Calculated properties

Compound  Case  Method  Remark  Segregation energy from its most stable site in bulk Al (negative if bound) (most stable site) [eV]
Si at the Σ11 (332)[1-10] symmetric tilt grain boundary in fcc Al  0.89 solute atoms per nm²  PBEsol  the same calculation in r2SCAN missed its lab check  -0.25